DFT results

With RPBE//rev-vdW-DF2, we obtain for the reaction Al(C2H5)(EtCp)* → Al(C2H5)* + (EtCp)* on Al/Co-terminated CoAl(110) (remark: the program warned about an electronic state; the saddle has no imaginary mode on a rigid slab) a forward activation barrier from the adsorbed reactant of 0.22 eV.
Calculations on nitrogen incorporated in place of oxygen in an amorphous InGaZnO4 network quenched at 270 kelvin per picosecond (in place of an O atom that was bonded to two Ga (1.90, 2.04 Å) and two In (2.12, 2.30 Å)) with HISS (remark: a learned potential made the glass; not checked against measurements, and a related check on crystals missed; a single hole may be bound too weakly; one site in one model) yield a (1+/0) level's depth below the conduction band minimum of 0.63 eV, a (0/1-) level's depth below the conduction band minimum of 1.15 eV, a (1+/0) level relative to the valence band maximum of 2.87 eV and a (0/1-) level relative to the valence band maximum of 2.36 eV.
With HSE06 (partly with r2SCAN force constants) + T-matrix and Boltzmann transport, we obtain for Mn on C's site in beta-SiC (charge +2, 3 unpaired electrons, Mn relaxed off the site, like an interstitial beside a vacancy, no free-carrier scattering, 1e20 defects/cm³, 300 K, relaxation-time approximation) (remark: the same calculation in r2SCAN missed its lab check on dopants that give free carriers; the defect's scattering is probably a little low; leaves out scattering by the defect's spin or reorientation; may not be converged in the phonon mesh; from a small supercell, whose images affect the defect strongly) a phonon frequency at 50% thermal conductivity accumulation of 1.9 THz and a phonon MFP at 50% thermal conductivity accumulation of 3900 nm.
With r2SCAN+rVV10, we obtain for initially bare Ru(0001), after adsorbing 1.3 S per nm² (0.76 nm² cell) (remark: from a provisional projection) a mean S-Ru ICOHP (added S bonded to 3 Ru, in an hcp hollow) of -3.42 eV and a mean S-Ru bond order ICOBI (added S bonded to 3 Ru, in an hcp hollow) of 0.56.
Calculations on the Ta-terminated rock-salt TaN(111) / Si-terminated fluorite CoSi2(111) junction (stack order bottom → top, 13:9 coincidence-lattice match, strained by at most 0.3%, twist angle 14° between consecutive crystals' close-packed rows) with PBEsol (remark: the same calculation in r2SCAN missed its lab check; an idealized interface) yield a W_adh for TaN (bottom)/CoSi2 (top) of 4.17 J m-2.
With r2SCAN+rVV10, we obtain for the removal of one surface atom as TiBr4(g) on HBr/TiO2(110) (rutile, 7.8 molecules nm⁻² adsorbed on the clean surface) (1.15 nm² surface cell) (remark: not checked against measurements; an upper bound; sensitive to the slab's thickness) an energy cost of removal at the easiest site found, with any ligands abstracted from the surface of 2.00 eV.
Calculations on a substitutional lanthanum impurity at the yttrium site (La_Y) in cubic yttrium sesquioxide (Ia-3) (Wyckoff 8a site, 6-fold coordinated by O, mean neighbour distance 2.28 Å) with HSE06 (remark: this charge state isn't settled) yield a nearest-neighbor La-O distance (charge state +1) of 2.35 Å, an off-center displacement of La (charge state +1) of 0.04 Å, a nearest-neighbor La-O distance (charge state -1) of 2.39 Å and an off-center displacement of La (charge state -1) of 0.15 Å.
Calculations on monoclinic Al8Mo3 (C2/m) (crystal structure from r2SCAN, cell edges b, a, c in order of increasing length) with LAK + Boltzmann transport with a constant mean free path (remark: the same calculation in r2SCAN missed its lab check; its Fermi surface is small, so slight doping could change this greatly; it has a gap, or nearly one, in some functional, so may be no metal; a component's sign depends on the scattering that is assumed) yield a directional mean of the ordinary Hall coefficient for ωcτ ≪ 1 at 295 K (RH < 0 for electrons) of -186 ×10⁻¹⁰ m³/C.